First-principles data

Crystal & Symmetry & Method & Result \\
\hline
MgRh₆Ir & Fm3̄m & DFT-r2SCAN & N(EF) including spin-orbit coupling 0.94 per eV per atom; cohesion energy calculated with SO coupling 5.14 eV atom⁻¹ \\
ordered HfGa₀.₅Al₀.₅ & P2₁/m & DFT-r2SCAN & N(EF) including spin-orbit coupling 0.52 per eV per atom \\
Ti₅WC₆ & C2/m & DFT-r2SCAN & N(EF) including spin-orbit coupling 0.29 per eV per atom; cohesion energy calculated with SO coupling 7.24 eV atom⁻¹ \\
CaLaAuSi₃ & Fmmm & DFT-r2SCAN & N(EF) including spin-orbit coupling 0.38 per eV per atom \\
La₂Rh₄CuSb₃ & P4̄m2 & DFT-r2SCAN & N(EF) including spin-orbit coupling 0.45 per eV per atom \\
Y₅Cu₂Au₃Al₁₅ & I4mm & DFT-r2SCAN & N(EF) including spin-orbit coupling 0.24 per eV per atom \\
Ir₂AuBe₃ & P4/mmm & DFT-r2SCAN & N(EF) including spin-orbit coupling 0.19 per eV per atom \\
ScRhIrZn & Pmmm & DFT-r2SCAN & N(EF) including spin-orbit coupling 0.37 per eV per atom; cohesion energy calculated with SO coupling 5.03 eV atom⁻¹ \\
FeNi₅Ir₆ & Immm & DFT-r2SCAN & N(EF) including spin-orbit coupling 0.89 per eV per atom; cohesion energy calculated with SO coupling 5.49 eV atom⁻¹ \\
Pd8AuAl2 & Immm & DFT-r2SCAN & N(EF) including spin-orbit coupling 0.38 per eV per atom \\
HfPd₆Cu & P4/mmm & DFT-r2SCAN & N(EF) including spin-orbit coupling 0.66 per eV per atom \\
PbCl3F4 & P-1 & r2SCAN+rVV10 & N(EF) including spin-orbit coupling 0.19 per eV per atom \\
Ti₂Fe₂RuIrGa₂ & P4̄m2 & DFT-r2SCAN & N(EF) including spin-orbit coupling 0.27 per eV per atom \\
Y₃Mg₂AgAu₂In & Amm2 & DFT-r2SCAN & N(EF) including spin-orbit coupling 0.58 per eV per atom \\
Ti2Ta4Ga3C3 & C2/c & DFT-r2SCAN & N(EF) including spin-orbit coupling 0.27 per eV per atom \\
HoAu₃ & Pmmn & DFT-r2SCAN & N(EF) including spin-orbit coupling 0.33 per eV per atom \\